Simulation summary

P4/nmm SrHBr(001) with an I4₁/amd CaCrO₄(110) overlayer was studied in r2SCAN+rVV10, where its ideal work of separation equals 0.32 J m⁻², its shortest distance across the interface equals 2.72 Å and its dipole potential step across the interface equals -0.29 eV.

Within r2SCAN+rVV10, Fm3̄m GeTe(111) with a Pmn2₁ Cu₂ZnSiS₄(010) overlayer is found to have an ideal work of separation of 0.37 J m⁻², a shortest distance across the interface of 2.42 Å and a dipole potential step across the interface of 0.05 eV.

Within r2SCAN+rVV10, Pa3̄ MgTe₂(100) with a P4/mmm K₂PdCl₄(001) overlayer is found to have an ideal work of separation of 0.20 J m⁻², a shortest distance across the interface of 3.50 Å and a dipole potential step across the interface of -1.08 eV.

Within r2SCAN+rVV10, Pbam PbZrO₃(011) with a P4₂/mnm SnO₂(101) overlayer is found to have an ideal work of separation of 1.47 J m⁻², a shortest distance across the interface of 2.00 Å and a dipole potential step across the interface of 0.68 eV.